First-principles data

The [0001]-oriented step edge on the (10-10) face of hexagonal Co [P63/mmc, No. 194] (one-layer step derived from non-reconstructed vicinal (3-1-20), 6.1 Å terraces capped by a narrowly spaced plane pair, second most energetically favorable edge termination at the PBEsol level, its lowest-coordination site being Co with 5 nearest neighbors) was studied in DFT (PBEsol), where its reduction in step energy per period due to relaxation equals 128 meV, its total coordination deficit per step period relative to the terraces (r_cut = 2.92 Å) equals 5, its period along the step edge equals 3.96 Å and its h_step equals 2.13 Å.